First-principles data

[BLYP] tetragonal SrTiO3 (space group I4/mcm), Br substituting for O (6-fold site), 1 in 24 (remark: doubtful: it includes the strain energy of another functional's geometry): substitution energy = 5.37 eV
[LDA] orthorhombic TiCoGe (space group Pnma), (100) surface plane, thickness t = 9.2 Å (remark: doubtful: it includes the strain energy of another functional's geometry): γ_surf = 2.38 J/m^2
[HSE] monoclinic ordered Ga0.875Al0.125P0.875As0.125 (space group Cm): calculated largest energy gap near the Fermi level = 2.194 eV, calculated gap between the highest occupied and lowest unoccupied levels = 2.194 eV
[HSE] orthorhombic Ag2TlAsS4 (space group I222), (010) surface plane, thickness t = 13.6 Å: calculated E_gap = 2.18 eV
[r²SCAN] tetragonal Ba3In2O5Se (space group P4/mmm), Bi substitutional on Se, 1-in-4 replacement: substitution energy = 3.31 eV
[SCAN] cubic BaPtGe (space group P213), K substitutional on Ba, doped with 25% potassium: density of states N(E) averaged over approximately EF ± 0.4 eV = 0.404 states/eV per atom
[PBEsol+DMFT] tetragonal PtNi4 (space group I4/m), (110) surface plane, thickness t = 8.0 Å: long-time d-shell moment in the paramagnet (maximum over sites) = 0.776 μB, largest instantaneous d-shell moment m_inst = 1.055 μB, quasiparticle mass renormalisation = 2.611
[GGA-PBEsol] orthorhombic Y2ZnAl (space group Amm2), neutral Zn antisite on the Al site, simulation box of 24 atoms: density of states N(E) averaged over approximately EF ± 0.4 eV = 1.027 states/eV per atom
[GGA-PBEsol] tetragonal Ti2CrZn (space group P4/mmm): density of states N(E) averaged over approximately EF ± 0.2 eV = 0.967 states/eV per atom, mean carrier speed at the Fermi energy = 2.842 10⁵ m/s, VRH shear modulus G = 44.40 GPa, E_VRH = 120.7 GPa, stiffness matrix element C11 = 233.0 GPa, stiffness matrix element C12 = 109.9 GPa
[r²SCAN] ScIn2AlN4 (space group R-3m), neutral N vacancy (next to 3 In and 3 Sc), 32-atom cell: net μ_spin per cell = 0.997 μB, maximum local spin moment = 0.161 μB
[r²SCAN] orthorhombic MnFe6Al5 (space group Cmmm) (remark: doubtful: it relaxed to a cell whose proportions differ from the given one's by over 8%): lowest zone-centre optic mode frequency (negative when imaginary) = -51.97 cm⁻¹
[LDA] In3Se2S (space group P3m1), neutral Se vacancy (site 1 of 4), 48-atom cell: calculated largest energy gap near the Fermi level = 0.335 eV, calculated gap between the highest occupied and lowest unoccupied levels = 0.335 eV